Calculated properties

Neutral iron on the yttrium site (16-fold site) in monoclinic Y3Fe7Si2 (C2/m) (36-atom supercell) was studied in PBEsol, where its mean outward displacement of first-shell atoms from the defect site equals -0.064 angstrom and its greatest distance moved by any host atom equals 0.104 angstrom.

A (010) film of V3WRu2 (~13 Å slab cut parallel to {110} of the cubic parent structure, with Mn occupying the outermost Ru sites) was studied in PBEsol, where its calculated band gap E_g equals 0.00 eV.

Within HSE06, the (110) surface of Hf5Zn (P4/mmm) (4.4 Å film) is found to have a calculated band gap E_g of 0.00 eV.

Within r2SCAN, ruthenium replacing titanium in gamma titanium aluminide (sublattice concentration 1/16) is found to have a substitutional energy of 0.08 eV.